Computed values

Calculations on substitutional tantalum on the magnesium site in ordered Mg0.5Zn0.5Se (P-4m2, no. 115) (atomically ordered alloy) with DD-RSH-CAM yield a shortest Ta–Se separation, defect charge -1 of 2.55 angstrom and an off-center displacement of Ta (charge state -1) of 0.37 angstrom.